Calculated properties

According to ωB97M-V//r²SCAN+rVV10, the reaction Zr(CH3)* + F* + CH4(g) → Zr(CH3)2* + HF(g) at a top Zr atom (originally bonded to 6 F; already out on the surface, 6.4 Å from its lattice site) on F-covered monoclinic ZrO2(-111), 18.0 F atoms/nm² (on a reconstructed surface, cell area 1.33 nm²) (remark: not checked against measurements; includes a rearrangement of the surface; the surface has many rebuilt forms, and lower ones may exist; the surface is metastable, as it has a lower form) has a ligand uptake energy (negative = exothermic) of 2.70 eV.
At the HSE06-D3(BJ)//r²SCAN+rVV10 level, the reaction Ba(NH3)* + NH3(g) → Ba(NH3)2* at a top Ba atom (originally bonded to 7 F) on BaF2(111) (1.48 nm² cell) (remark: not checked against measurements) shows a ligand uptake energy (negative = exothermic) of -0.37 eV.